Computed values

## Cs2GeBr6 [Fm-3m, #225]
r2SCAN+rVV10 results
net magnetic moment: 0.00 μB/atom

## Ca2La4Ge2I7 [C2/m, #12]
r2SCAN+rVV10 results
net magnetic moment: 0.00 μB/atom

## WC-type zirconium monosulfide
r2SCAN+rVV10 results
net magnetic moment: 0.00 μB/atom

## lanthanum nickel rhodium silicide LaNi2Rh2Si [Cmmm, #65]
r²SCAN results
net magnetic moment: 0.00 μB/atom